Computed values

[r2SCAN] MoW2Ta (Immm): unscreened Drude plasma frequency ħω_p = 6.84 eV, lowest principal unscreened plasma frequency = 6.70 eV, lowest plasmon energy = 10.48 eV, negative of the ratio of the real to the imaginary part of the permittivity at 633 nm = 0.05, percentage of solar radiation absorbed by an opaque slab = 37 %, light transmittance τv of a 10 nm layer = 19 %
[r2SCAN] AgPd6Zr (P4/mmm): unscreened Drude plasma frequency ħω_p = 4.45 eV, lowest principal unscreened plasma frequency = 3.90 eV, lowest plasmon energy = 8.75 eV, percentage of solar radiation absorbed by an opaque slab = 41 %, light transmittance τv of a 10 nm layer = 15 %, width of the hyperbolic region = 0.00 eV
[r2SCAN] SnPd3Y4 (Pmm2): unscreened Drude plasma frequency ħω_p = 3.31 eV, lowest principal unscreened plasma frequency = 1.87 eV, lowest plasmon energy = 12.04 eV, negative of the ratio of the real to the imaginary part of the permittivity at 633 nm = 0.22, percentage of solar radiation absorbed by an opaque slab = 45 %, light transmittance τv of a 10 nm layer = 33 %
[r2SCAN] ZnCo3Ti4 (Pmmm): unscreened Drude plasma frequency ħω_p = 2.92 eV, lowest principal unscreened plasma frequency = 2.58 eV, lowest plasmon energy = 15.54 eV, percentage of solar radiation absorbed by an opaque slab = 47 %, light transmittance τv of a 10 nm layer = 21 %, width of the hyperbolic region = 0.00 eV